First-principles data

Formula & Symmetry & Functional & Result \\
\hline
Fe2Co3Pt5 & P4/mmm & MS-B86bl & DOS within ~0.4 eV of E$_{F}$ 0.732 states/eV per atom; near-E$_{F}$ spin polarization -43.52 %; maximum atom-resolved spin moment 3.098 Bohr magnetons \\
MgCu2O3 & Pmmn & HSE06 & DOS within ~0.4 eV of E$_{F}$ 0.227 states/eV per atom \\